Simulation summary

Within r2SCAN meta-GGA, Hf-site Si neighboring a H interstitial (Si_{Hf}–H_{i}) in baddeleyite-type HfO2 (net charge +1 e) is found to have a Bader partial charge q on one hafnium atom lying 4.0 Å from the defect center of 2.65 e and a Bader partial charge q on one oxygen atom lying 4.0 Å from the defect center of -1.35 e.